crystal	symmetry	system	theory	remark	result
Sr-doped, O-deficient tetragonal Hf0.5Zr0.5O2 (P42/nmc) with Sr on 3.12% of cation sites and compensating vacancies on 1.56% of O sites	-	epitaxially strained to the (001) plane of the polar phase at -2% biaxial strain, in its own lowest-energy orientation, single Zr16Hf15SrO63 SQS	HSE06 on r²SCAN+rVV10 geometries	not checked against measurements	calculated band gap Eg (counting any defect levels) 5.7 eV
wurtzite GaN co-doped with Mg (8.33% of cation sites) and Hf (8.33% of cation sites)	-	(0001) film, 0% epitaxial strain, one Ga40Mg4Hf4N48 SQS supercell	r2SCAN	not checked against measurements	stiffened longitudinal acoustic velocity along c 7.29 km s⁻¹
amorphous Al2O3 with 7.2 OH per nm²	-	surface Al atom (bonded to 4 O, and to F of the adsorbate; 1.1 Å below the adsorbate-free surface's top heavy atom) beside reacted HF (split into F (on Al) and H (on O)), coverage 0.90 per nm²	PBEsol ΔSCF on r²SCAN+rVV10 geometries	its lab check passed, but had no case like this; one small patch, and a learned potential made the glass; the surface is metastable, as it has a lower form; its calibration, in a metal, may not carry over; other products may be lower	Al 2p3/2 core-electron binding energy (CEBE) from the adsorbate-free substrate's vacuum level on a scale anchored to one measured line 79.71 eV
wurtzite AlN	P6_3mc, No. 186	diffusion of interstitial Ni, path: the lowest for long-range travel within one plane, charge +2	r2SCAN	not checked against measurements	migration barrier 1.90 eV; activation volume for migration (positive when the barrier increases with pressure) 5.4 Å^3
InGaZnO4 (amorphous, low density, 4.75 g/cm³)	-	O atom (bonded to 1 In and 2 Ga at 1.85 to 2.12 Å), melt-quench model no. 4, without defects	r2SCAN	such values missed their lab check; a learned potential made the glass	¹⁷O quadrupolar coupling constant C_Q 5.50 MHz; quadrupolar asymmetry 0.45
Al adatom layer on the (211) face of iridium	-	surface cell area 1.09 nm²	rev-vdW-DF2	not checked against measurements	mean formation energy per adsorbate at 0.9 per nm², against Al(s) -2.32 eV; mean formation energy per adsorbate at 3.7 per nm², against Al(s) -2.23 eV; mean formation energy per adsorbate at 5.5 per nm², against Al(s) -2.08 eV; mean formation energy per adsorbate at 7.3 per nm², against Al(s) -1.92 eV; mean formation energy per adsorbate at 11.0 per nm², against Al(s) -1.72 eV; mean formation energy per adsorbate at 14.6 per nm², against Al(s) -1.26 eV
monoclinic HfO2	P21/c	interstitial Mo, charge +2, spin 1, about Ci symmetry, nucleus: Hf with 7 O at 2.03 to 2.23 Å, 3.83 Å from the atom with the most spin, mean of 2 alike	r²SCAN on HSE06 geometries	the ground state is unsure	local spin population from Voronoi analysis 0.006 electrons
adsorbed Rh(C2H4)2(acac) on the rhodium (211) surface	-	acac: acetylacetonate	RPBE//rev-vdW-DF2	the same calculation in rev-vdW-DF2 missed its lab check	adsorbate binding energy (negative = attractive) -0.04 eV; formation energy (reference phases: Rh(s), CH4(g), H2O(g), H2(g)) 11.23 eV
hydroxylated m-ZrO2 (-111) surface, bridging OH density 4.5 nm⁻², following replacement of 0.8 OH nm⁻² by Cl	-	1.33 nm² surface cell	HSE06//r²SCAN+rVV10	-	highest occupied energy level in the top half of the slab with respect to vacuum -7.41 eV; CBM of the slab's upper half vs. vacuum -2.04 eV
clean (100) surface of TiN	-	reaction [C4H10O3Si]H* + MoO2Cl2 → [C4H10O3Si]MoOCl2(OH)* at a full inhibitor layer of butyltrihydroxysilane (bound by Si(nBu)(OH)3 → SiC4H11O3* + ½ H2; 5.6 per nm²), less one molecule per cell,, 1.78 nm² supercell	optB88-vdW//r²SCAN+rVV10	not checked against measurements	energy change of reaction from isolated reactants to adsorbed products -1.50 eV
fcc Pt	-	substitutional W atom	RPBE	the same calculation in PBEsol missed its lab check	Ω_rel -0.3 Å^3; rate of change of formation energy with (111) in-plane biaxial tensile strain 3 meV/%; formation energy change per unit tensile strain under [100] uniaxial stress 1 meV/%
polar orthorhombic (Pca21) ZrO2 with Ge on 6.25% of the cation sites	-	clamped to the polar phase's (001) plane at +1% biaxial strain, in its own lowest orientation, one quasi-random Zr30Ge2O64 cell	r2SCAN	not checked against measurements	shortest lattice parameter of the pseudocubic cell 5.030 Å; middle pseudocubic lattice parameter 5.104 Å; largest pseudocubic lattice parameter 5.372 Å
diffusion of the Ni vacancy along the Σ5 (310)[001] symmetric tilt grain boundary in CsCl-type NiAl	-	-	r2SCAN	not checked against measurements	migration energy along [001] 1.31 eV; migration energy along [1-30] 2.36 eV; lowest-direction migration energy relative to bulk -1.48 eV; migration barrier in the easiest direction minus the bulk's, plus the segregation energy -1.55 eV
gas-phase ion-pair formation e⁻ + ZnEt(nPr) → ZnEt⁻ + nPr⁺ (rearranged) + e⁻	-	-	CCSD(T)//ωB97X-D3(BJ)	not checked against measurements	thermodynamic threshold energy at 0 K 9.45 eV
Ge diffusion within the Σ5 symmetric tilt grain boundary with (210) boundary plane and [001] tilt axis in fcc Cu	-	-	PBEsol	the same calculation in r2SCAN missed its lab check	substitutional germanium energy relative to the most stable germanium state there 0.00 eV; energy of the Ge–vacancy complex on Cu sites above the most stable Ge configuration there 0.42 eV; Ge interstitial(cy) energy relative to the Ge ground-state configuration there 0.29 eV
O-precovered Ru(0001) (0.25 ML, hcp sites, 2×2)	-	O atom (bonded to C, and to 2 Ru of the surface) of intact adsorbed butanal, surface concentration Γ = 0.99 nm⁻²	RPBE ΔSCF on r²SCAN+rVV10 geometries	its lab check passed, but had no case like this	O 1s binding energy (referenced to the Fermi level, calibrated to one measured line) 530.63 eV
hydrogenated amorphous silicon nitride (SiN:H) with 20% H (modelled as Si44N62H26)	-	reaction Si-N + HBr → Si-Br + H-N of one molecule with one Si-N bond, mean over 2 typical bonds	r²SCAN+rVV10	this method missed its lab check on reaction energies; the glass is a bond-switching model; many such bonds gave no path; at some sites it includes a lasting rearrangement of the glass	E(product) − E(empty glass) − E(free molecule) -0.05 eV
non-crystalline Ga2O3	-	O atom (bonded to 3 Ga at 1.87 to 1.99 Å), melt-quench model no. 1, without defects	HSE06 on r²SCAN geometries	such values missed their lab check; a learned potential made the glass; the sign means little, as η is near 1	¹⁷O quadrupolar coupling constant C_Q -3.15 MHz
WP2	Cmc21	-	optB88-vdW//rev-vdW-DF2	not checked against measurements	ΔGf(200 °C) in the harmonic approximation, relative to solid W and black P -0.345 eV/atom; ΔGf(300 °C) in the harmonic approximation, relative to solid W and black P -0.339 eV/atom; ΔGf(400 °C) in the harmonic approximation, relative to solid W and black P -0.334 eV/atom
amorphous 1:3:2 indium-gallium-zinc oxide	-	O atom (bonded to 1 In and 2 Ga; 3.89 Å from the defect) at an O vacancy holding one H (charge -1; as H on metal; the missing O was bonded to 1 In, 1 Ga and 1 Zn; nearest metals Zn at 1.8 Å, In at 2.3 Å, Ga at 2.8 Å, Zn at 3.2 Å and Ga at 3.5 Å)	LAK on r²SCAN geometries	such values missed their lab check; a learned potential made the glass; metals trap two of the electrons, and in HSE06 such forms are almost never as stable as charge +1; includes a lasting rearrangement of the glass	¹⁷O quadrupolar coupling constant C_Q 5.31 MHz
fluorine-doped silicate glass (SiOF) with 7 at% F (Si36F8O68 supercell)	-	reaction Si-O + NH3 → Si-NH2 + H-O of one molecule with one Si-O bond, a single typical 1.62 Å bond between the attacked Si (bound to 4 O) and the leaving O (bound to 2 Si, bond angle 142°)	r²SCAN on r²SCAN+rVV10 geometries	barely checked against measurements; the glass is a bond-switching model; probably about 0.2 eV too low, to judge by coupled cluster on molecules	ΔE‡ (relative to the separated gas molecule and glass) 1.73 eV
solid Cd(C8H20N2)(hfac)2 (C8H20N2 has SMILES CCN(C)CCN(C)CC)	-	molecular crystal, P21/c, Z = 4 (primitive cell), ordered model of the disordered structure	rev-vdW-DF2	-	density 1.788 g cm⁻³; lattice repeat distance along the unique axis 17.100 Å
the second transition state in the aqueous cleavage of the Si-O bond of Si(OSiH3)2F-OSiH3 (a cluster model of SiO2) by H2F3⁻	-	3 further explicit waters, etchant at 1 mol/L, associative path; at this point: Si-O breaks and 2 H transfers	B3LYP-D4/C-PCM	-	distance between the central Si and the leaving O 2.289 Å; magnitude of the imaginary vibrational frequency 154 cm^-1
wurtzite GaN	P63mc	S on N's site next to interstitial H, charge 0, Cs symmetry, local vibrational mode: the 3rd highest of 3	HSE06 at r²SCAN's lattice	-	vibrational frequency in the harmonic approximation 1217 cm^-1